When Sn2Pb3Se3Te2 (R-3m) is calculated with HSE06, the theoretical band gap is 0.40 eV.
When TiC (titanium carbide) (P-6m2, #187) is calculated with GW (G0W0@PBE), the theoretical band gap is 0.00 eV.
We ran evGW@r2SCAN on FeTeMoO6 (P21212, #18) (remark: not the ground state) and found that its theoretical band gap is 1.86 eV.
We ran HSE06 on MgHf4N5 (Immm, #71) (lattice parameters set to MgTi4N5 values) and found that its theoretical band gap is 0.00 eV.
When C20H10N4O2 (P-1, #2) (P = 2 GPa) is calculated with M08-SO, the theoretical band gap is 4.06 eV.
When BaBi2S6 (P-31m, #162) is calculated with HSE06, the theoretical band gap is 0.84 eV.
We ran PBEsol on InGaSTe (Ima2, #46) (remark: doubtful: the gap is so narrow that the bands may be crossed or inverted) and found that its theoretical band gap is 0.13 eV.
We ran HSE06 on In2AlPAs2 (Pm, #6) and found that its theoretical band gap is 1.10 eV.
When Bi2GeO5 (Cmc21) (-3.6% uniaxial strain along [010], other dimensions held) is calculated with PBEsol, the theoretical band gap is 2.40 eV. In the lab, Bi2GeO5 (orthorhombic, Cmc21) shows an optical gap of 3.35 eV (powder, nanostructure, from absorption edge near 370 nm, nanosheet microflowers, UV-vis diffuse reflectance).
When C10H8N6 (P21/c, #14) (+3.38% shear deformation between [100] and [010]) is calculated with rVV10, the theoretical band gap is 2.80 eV.
When Sc2Si4O11 (P-1, #2) (P = 1.5 GPa) is calculated with DD-RSH-CAM, the theoretical band gap is 8.59 eV.
When Na2SeS (P63mc, #186) ((10-10) biaxial strain, ε = -1.6%) is calculated with DSH, the theoretical band gap is 2.54 eV.